Calculations on Rh5Sc6Ge (001) (space group Immm) (13.7 Å thick film) with r²SCAN+rVV10 yield a work function of 3.9 eV.

With r²SCAN, we obtain for Fe substituting for Ga in Cr2GaC MAX phase (space group P63/mmc) (1 in 8) (remark: doubtful) a density of states within about 0.4 eV of the Fermi level of 0.614 states/eV per atom, a spin polarisation near the Fermi level of 17.06 %, a net spin moment of the cell of 14.31 μB and a largest spin moment on one atom of 3.303 μB.

Calculations on a Mo_Ta center in M'-type gadolinium tantalate (Mo doping level: 25%) with PBEsol yield a lattice constant a of 5.143 Å, a lattice constant b of 5.472 Å, a lattice constant c of 5.320 Å, a mean distance from the doped site to its 6 nearest neighbours of 2.005 Å and a change in volume per atom of -0.340 %.

Calculations on Al3RhRu2 (space group P4/mmm) with r²SCAN yield a lattice constant a of 2.978 Å, a lattice constant c of 8.952 Å, a density of 8.071 g/cm³, a mean distance to the nearest neighbour of 2.569 Å and a shortest distance between two atoms of 2.557 Å.

With PBEsol, we obtain for a Bi_Co center in double perovskite PtCoLa2O6 (1/4 substitution) a theoretical gap between filled and empty levels of 0.000 eV.

With PBEsol, we obtain for a Ba_Y center in YAP (yttrium orthoaluminate) (1/8 substitution) a net spin moment of the cell of 1 μB and a largest spin moment on one atom of 0.159 μB.

Calculations on Al3AuY4 (110) (space group P4/mmm) (10.1 Å thick film) with r²SCAN yield a work function of 3.4 eV.

Calculations on NbRuAl2 (space group P4/mmm) with PET-OMAD-S (machine-learned potential) yield a formation energy of -0.5 eV/atom.